First-principles data

* Ta2PtPd (space group Amm2), same cell size and shape as Zr2PtPd: HISS DOS within ~0.2 eV of EF 0.757 states/eV per atom, ⟨vF⟩ 3.095 10⁵ m/s
* AlW3 (space group P4/mmm): LAK DOS within ~0.2 eV of EF 0.687 states/eV per atom, ⟨vF⟩ 5.102 10⁵ m/s
* TiCoSi (space group P-62m), +2.4% [11-20] uniaxial strain, lateral dimensions fixed: rev-vdW-DF2 DOS within ~0.2 eV of EF 0.760 states/eV per atom
* As3O4I (space group P4/mmm): LDA DOS within ~0.2 eV of EF 0.040 states/eV per atom
* NiTe2 (space group Pnnm): LAK DOS within ~0.2 eV of EF 0.569 states/eV per atom
* InGa3P2Bi2 (space group Amm2): TPSS DOS within ~0.2 eV of EF 0.076 states/eV per atom
* Co2FePb (space group Fm-3m): PBEsol DOS within ~0.2 eV of EF 1.329 states/eV per atom, ⟨vF⟩ 1.807 10⁵ m/s, spin polarization near EF -72.24 %, GH 34.05 GPa, VRH Young's modulus 95.41 GPa, C11 183.7 GPa
* Ba2Au4ZnGaIn2 (space group C222): optB88-vdW (remark: doubtful: it relaxed to a cell whose proportions differ from the given one's by over 8%) DOS within ~0.2 eV of EF 0.565 states/eV per atom
* SnSi2 (space group Imma), at 0.5 gigapascals: r²SCAN DOS within ~0.2 eV of EF 0.079 states/eV per atom
* HfZrB4 (space group Immm): r²SCAN DOS within ~0.2 eV of EF 0.099 states/eV per atom, Drude plasma energy ħω_p averaged over directions 4.661 eV, direction-averaged ρλ 22.59 10⁻¹⁶ Ω m²
* Ti2Si (space group I4/mcm): HSE06 DOS within ~0.2 eV of EF 0.341 states/eV per atom
* HfZrAu8 (space group P4/m): WC (remark: doubtful) DOS within ~0.2 eV of EF 0.348 states/eV per atom
* TiNbAl2 (space group Fm-3m): optB88-vdW (remark: doubtful) DOS within ~0.2 eV of EF 0.976 states/eV per atom
* VCu (space group Cmmm), same cell size and shape as VIr: HSE06 DOS within ~0.2 eV of EF 0.700 states/eV per atom, ⟨vF⟩ 2.781 10⁵ m/s
* ScIrCo4 (space group F-43m): r²SCAN+rVV10 DOS within ~0.2 eV of EF 0.786 states/eV per atom, spin polarization near EF -61.81 %, maximum atom-resolved spin moment 1.908 μB
* Ag2CdVTe4 (space group I-42m): LDA DOS within ~0.2 eV of EF 0.422 states/eV per atom, spin polarization near EF 96.85 %, maximum atom-resolved spin moment 1.155 μB